Computed values

crystal  space group  method  result
PdSiTe4  Cmc21  r²SCAN+rVV10  ⟨q_Bader⟩(Pd) -0.34 e; ⟨q_Bader⟩(Si) 0.72 e; ⟨q_Bader⟩(Te) -0.10 e
C13H9F4I2NOS  P2_1  r²SCAN+rVV10  C 2p orbital occupancy per atom 2.7; VBM-referenced center of mass of the occupied C 2p partial DOS -4.99 eV; H 1s orbital occupancy per atom 0.6; VBM-referenced center of mass of the occupied H 1s partial DOS -5.60 eV; O 2p orbital occupancy per atom 4.8; VBM-referenced center of mass of the occupied O 2p partial DOS -3.12 eV
Ba2 Mn1 Mo1 O6  R-3m  r²SCAN+U  electron mass m* in the basal (ab) plane 1.8 m_e; electron m* (∥ c) 1.9 m_e
Co1 Ni1 Pd4  C2/m  r²SCAN  largest on-site spin moment (sphere-integrated) 2.23 μB
Al4 Au8 Ca1  I4/mmm  r²SCAN  worst-axis ρ0λ 15.1 ×10⁻¹⁶ Ω m²
Ca5PtAg4  P4/mmm  r²SCAN  L* 86; CIE a* -2; CIELAB b* 13; C* value in CIELAB color space 13
Al1 Fe8 Nb1 Ta2  P3m1  r²SCAN  Ta 5d orbital occupancy per atom 4.1; centre of gravity of the occupied Ta 5d states with respect to the Fermi energy -2.65 eV; Nb 4d orbital occupancy per atom 4.4; centre of gravity of the occupied Nb 4d states with respect to the Fermi energy -2.56 eV; Fe 3d orbital occupancy per atom 6.8; centre of gravity of the occupied Fe 3d states with respect to the Fermi energy -2.61 eV
As1 Cs5 P4 Se12  P4_2/m  r²SCAN+rVV10  calculated bandgap energy 1.79 eV